Simulation summary

the gas-phase dissociation NbF5(SMe2)⁻ → NbF4(SMe2) + F⁻ was studied in ωB97M-V//ωB97X-D3(BJ) (remark: not checked against measurements), where its ΔE of dissociation at 0 K equals 3.58 eV.
Within PBE0-D3(BJ) on r²SCAN+rVV10 geometries, the reaction Ge-Se + HF → Ge-F + H-Se of one molecule with one Ge-Se bond in amorphous GeSe (at one 2.4 Å bond picked as typical, with the attacked Ge bonded to 4 Se, and the leaving Se to 2 Ge at an angle of 98° to the bond) (remark: barely checked against measurements; a learned potential made the glass; probably about 0.2 eV too low, to judge by coupled cluster on molecules; the highest of 2 saddles) is found to have an energy of the activated complex relative to the free gas and the bare glass of 1.37 eV and an activation energy E$_{a}$ from the lowest-energy pre-reaction state at the bond of 1.58 eV.